Calculations on TiSrLiF6 [#9] with r2SCAN+U yield a μ_0M_s of 0.094 T.

Calculations on RuMnCaSrO6 [#4] with r2SCAN+U yield a μ_0M_s of 0.10 T and a degree of spin polarisation at the Fermi energy of 100 %.